Calculated properties

Within transition-state theory on r2SCAN+rVV10, the reaction Sn-O + H2O → Sn-OH + H-O of one molecule with one Sn-O bond in SnO$_{2}$ in the amorphous state (at one 2.04 Å bond picked as typical, with the attacked Sn bonded to 7 O, and the leaving O to 3 Sn at angles of 109° and 133° to the bond) (remark: not checked against measurements; a learned potential made the glass; other bonds change too; may be several orders of magnitude too high; the search is unsure in glasses with a metal; includes the molecule's move from another atom, where it may react more easily; rough, as the saddle's unstable mode wasn't resolved; no tunnelling or back reaction) is found to have a log10 rate coefficient (s⁻¹, molecule already at the bond, 25 °C) of -15.1.
The reaction O-SiH2(NHtBu)* + H2O → O-SiH2(OH)* + tBuNH2 (co-reactant's ligand exchange; following O-H* + SiH2(NHtBu)2 → O-SiH2(NHtBu)* + tBuNH2; the grafted Si is bonded to one O of the surface) on hydroxylated α-Al$_{2}$O$_{3}$(0001) with 15.3 bridging OH per nm² (1.37 nm² cell) was studied in r2SCAN+rVV10, where its top of the slab's occupied states referenced to vacuum before the step equals -5.55 eV, its pre-reaction slab LUMO (vs. vacuum) equals -0.64 eV, its highest occupied level of the slab relative to the vacuum level after the reaction and removal of any gaseous product equals -6.16 eV and its lowest unoccupied eigenvalue of the final-state slab (E$_{vac}$ = 0, any gas-phase product removed) equals -0.93 eV.
Within PW6B95-D3(BJ)//ωB97X-D3(BJ), the protolytic elimination of HCl from Ta(CH$_{3}$)$_{3}$Cl$_{2}$ + N$_{2}$H$_{4}$ to form Ta(NH$_{2}$NH)(CH$_{3}$)$_{3}$Cl in the gas phase (remark: the same calculation in ωB97M-V missed its lab check on activation energies; one step's saddle wasn't found in DFT) is found to have an enthalpy of the singlet transition state for step 2 of 2 relative to the separated reactants at 298 K of -2.0 kJ/mol.
Within transition-state theory on PBEsol with r2SCAN+rVV10's prefactor, Hf/Al(111) (single adatom, B step, triangular microfacet) (remark: the same calculation in r2SCAN+rVV10 missed its lab check on barriers; the adatom is metastable, as it's lower once it enters or rearranges the surface) is found to have a jump rate per path over the step edge to the lower terrace at 25 °C of 1.6e-05 s⁻¹, a jump rate per path over the step edge to the lower terrace at 100 °C of 0.043 s⁻¹, a jump rate per path over the step edge to the lower terrace at 250 °C of 340 s⁻¹ and a jump rate per path over the step edge to the lower terrace at 400 °C of 49000 s⁻¹.
Within PBEsol at r2SCAN's lattice, a substitutional Ti impurity at the Hf site paired with a H interstitial in baddeleyite-type hafnium oxide (charge 0, C1 symmetry) is found to have a H–O bond length at the defect of 1.011 Å and a H...O separation between the hydrogen of the defect and the closest acceptor it points towards of 1.705 Å.
Within rev-vdW-DF2, a supported Bi cluster (5 atoms) on clean TiO$_{2}$(110) in the rutile structure (unreacted with the surface) (remark: the same calculation in r2SCAN+rVV10 missed its lab check; depends on the slab's thickness) is found to have an E$_{upright}$/heaped − E$_{flat}$ of -1.07 eV.
Within optB88-vdW//rev-vdW-DF2, the reaction (CH3)2NNH2* → CH3N(CH2)NH2* + H* on Ir(111) precovered with 2.9 PF3 per nm² (1.03 nm² cell) (remark: the same calculation in rev-vdW-DF2 missed its lab check on clean surfaces' barriers) is found to have an intrinsic activation energy of the surface step, from the adsorbed reactant of 1.05 eV and a difference in gas-referenced transition-state energy between the covered and clean surfaces (covered − clean) of 0.02 eV.
a gallium dangling bond back-bonded to three nitrogen atoms near the interface of SiO$_{2}$ on polar Al$_{0.25}$Ga$_{0.75}$N faces (0.6 Å into the Al0.25Ga0.75N from interface 1, the metal face, (0001), of Al0.25Ga0.75N against SiO2, total charge 0, reaction: Ga• + H2O → Ga-OH + H) was studied in r2SCAN + harmonic transition-state theory (remark: one path at one site in one model; the released atom ends up bonded, not free; more than one step, with one saddle converged; only H's modes are counted, with one too many at the saddle; no tunnelling; not checked against measurements), where its deuterium kinetic isotope effect (k$_{H}$/k$_{D}$) on the forward rate constant at 125 °C equals 3.1 and its deuterium kinetic isotope effect (k$_{H}$/k$_{D}$) on the forward rate constant at 400 °C equals 1.6.
Within r2SCAN, SiGe (F-43m) with O on 1.56% of the Ge sites (3.7×10²⁰ cm⁻³) (ordered alloy, periodic array of neutral dopants, at the undoped r2SCAN lattice, site symmetry mm2, no spin-orbit coupling) (remark: not checked against measurements) is found to have an undoped-host L-valley offset E$_{L}$ − E$_{c}$ of 0.421 eV and a L-valley energy relative to the conduction band edge (doped minus undoped) of 0.023 eV.
Within r2SCAN, the Rh-F pair (Rh on Cu's site and F on Cu's site) in Cu in Fm-3m (108-site supercell, 4.02 Å apart, on lattice sites 3.57 Å apart, sharing no host neighbours) is found to have an excess relaxation volume of the pair over the two separated defects combined of 0.2 Å³, a largest displacement among the host lattice atoms of 0.08 Å, a q$_{Bader}$(Rh) of -0.45 e, a shortest Rh-Cu interatomic distance of 2.55 Å, a distance of the rhodium atom from its nominal lattice position of 0.00 Å and a q$_{Bader}$(F) of -0.75 e.
N$_{2}$H$_{4}$* → 2 NH$_{2}$* on C$_{6}$H$_{6}$-precovered Mo(321) (1.2 C$_{6}$H$_{6}$/nm²) (1.67 nm² cell) was studied in harmonic transition-state theory on r2SCAN+rVV10//rev-vdW-DF2 (remark: the same calculation in rev-vdW-DF2 missed its lab check on clean surfaces' barriers; any barrier to entering the layer is left out; no saddle was found on the path), where its log₁₀ of the reaction probability per gas-surface collision at 300 °C, without blocking by the layer equals 0.0.
A substitutional Ag impurity at the Al site in AlN (aluminum nitride) (charge +1, spin 3/2, about C3v symmetry, nucleus: Al with 4 N at 1.87 to 1.89 Å, 3.17 Å from the atom with the most spin, mean of 6 alike) was studied in DD-PBE0 on HSE06 geometries (remark: the isotropic part lacks core polarization), where its isotropic ²⁷Al HFCC equals -5.50 MHz and its ²⁷Al anisotropic hyperfine constant b (A∥ = a + 2b) equals 0.43 MHz.
*CCNH → *CCN + *H over Pt(111) was studied in rev-vdW-DF2, where its N-H separation at the saddle point for the dissociating bond equals 1.29 Å, its imaginary frequency of the transition state (magnitude, rigid slab) equals 1003 cm^-1, its net Bader charge of the adsorbate at the transition state equals -0.14 e and its ZPE correction to the forward barrier equals -0.19 eV.
HfO$_{2}$:N,H in the polar Pca21 orthorhombic phase, 3.12% N and 3.12% H anion-site substitution (stress-free, Hf32O60N2H2 cell, uniform polarization reversal with oxygen crossing the cation planes, through Pbcm) was studied in HSE06 on r2SCAN+rVV10 geometries, where its calculated bandgap (at the transition state) equals 5.3 eV.
Within DLPNO-CCSD(T)/CBS//B3LYP-D4 plus ωB97M-V/SMD solvation, the aqueous etch step in which water, assisted by NH$_{3}$, cleaves the Si-Si bond of the Si cluster model SiH$_{2}$F-SiH$_{3}$ (3 further explicit waters, etchant at 1 mol/L, associative path) (remark: this method missed its lab check) is found to have a ΔG‡ at 25 °C (maximum rise in G from the reactants or any prior minimum) of 54.7 kJ/mol and a log10 of the reaction rate per bond in 1/s from the Eyring equation at 25 °C with 1 M etchant of 3.2.
interstitial Si near the interface of HfO2/SiO2 on Si(001) (1.3 Å into the amorphous HfO2 from interface 2, the first interface of SiO2 with HfO2, bonded to 1 Hf + 3 O at charge +2, bonded to 3 O + 1 Si at charge 0) was studied in r2SCAN (remark: one site in one model; shallow levels aren't counted; includes a wider rearrangement of the stack; its depth differs with its charge), where its thermodynamically stable charge state with the Fermi level at the Si valence band maximum equals 2 e and its stable charge state at the Si CBM equals 1 e.